[r²SCAN] SrV3NSe4 (space group P2/m): heat of formation = -1.26 eV atom⁻¹
[r²SCAN] Ba3H5 (space group P6_3/mcm, No. 193): heat of formation = -0.57 eV atom⁻¹
[r2SCAN+rVV10] Sn3SiO5 (space group Pbcm, No. 57): heat of formation = -1.94 eV atom⁻¹
[r2SCAN+rVV10] BiRhRuO6 (space group P-31m): heat of formation = -1.12 eV atom⁻¹
[r²SCAN] Y2Co3Ru (space group R-3m, No. 166), spin-unpolarized: heat of formation = -0.02 eV atom⁻¹
[r²SCAN] Y3CuO5 (space group Pbam): heat of formation = -3.19 eV atom⁻¹
[r2SCAN+D4] BiSe2 (space group C2/m, No. 12): heat of formation = -0.33 eV atom⁻¹
[r²SCAN] PbBi2MgO8 (space group P-42_1m, No. 113): heat of formation = -1.27 eV atom⁻¹
[r2SCAN+rVV10] TiSn2O4 (space group P21/c), no spin: heat of formation = -2.23 eV atom⁻¹
[r²SCAN] V2MnC (space group P6_3/mmc, No. 194): heat of formation = -0.34 eV atom⁻¹
[r²SCAN] Y4B3 (space group Pmmm, No. 47): heat of formation = -0.38 eV atom⁻¹
[r²SCAN] Y3NiBS7 (space group P6_3, No. 173): heat of formation = -1.68 eV atom⁻¹
[r2SCAN+rVV10] Ag5S3 (space group Amm2): heat of formation = -0.08 eV atom⁻¹
[r2SCAN+rVV10] 1T-TiSe2 (space group P-3m1): heat of formation = -1.30 eV atom⁻¹
[r²SCAN] ScGa3O6 (space group R3, No. 146): heat of formation = -2.48 eV atom⁻¹
[r²SCAN] ScPt4Al (space group I4/mmm, No. 139): heat of formation = -1.09 eV atom⁻¹
[r2SCAN+rVV10] Cd2TeSe (space group R3m, No. 160): heat of formation = -0.60 eV atom⁻¹
[r²SCAN] CaMo3P (space group P-6m2, No. 187): heat of formation = -0.43 eV atom⁻¹
[r2SCAN+U] BaYCuFeO5 (space group P4/nmm, No. 129): heat of formation = -2.48 eV atom⁻¹
[r2SCAN+U] BaYGaO4 (space group Cmcm, No. 63), spin-unpolarized: heat of formation = -3.08 eV atom⁻¹
[r²SCAN] Ti4O3N2 (space group C2/m, No. 12): heat of formation = -2.53 eV atom⁻¹
[r²SCAN] CaMg5Bi3 (space group P-3m1, No. 164): heat of formation = -0.45 eV atom⁻¹
[r2SCAN+U] Fr2NiFeO4 (space group P2_1/m, No. 11): heat of formation = -1.41 eV atom⁻¹
[r2SCAN+rVV10] Ir2MoO7 (space group P2_1/c, No. 14): heat of formation = -1.39 eV atom⁻¹
[r²SCAN] Sc6Si (space group P63/mmc): heat of formation = -0.19 eV atom⁻¹
[r2SCAN+rVV10] NbPd3Te3 (space group Pmma, No. 51): heat of formation = -0.33 eV atom⁻¹
[r²SCAN] Nb2Cr4C3 (space group Pnma, No. 62), spin-unpolarized: heat of formation = -0.15 eV atom⁻¹
[r²SCAN] MnCo3Al2 (space group P4/mmm, No. 123): heat of formation = -0.39 eV atom⁻¹
[r2SCAN+rVV10] Sn4SeS3 (space group R3, No. 146): heat of formation = -0.46 eV atom⁻¹
[r²SCAN] Ba2In2SnN4 (space group C2/m, No. 12): heat of formation = -0.40 eV atom⁻¹
[r²SCAN] Hf4Nb2Fe7 (space group R-3m, No. 166): heat of formation = -0.15 eV atom⁻¹
[r²SCAN] Sr4TaP (space group P-3m1, No. 164): heat of formation = -0.46 eV atom⁻¹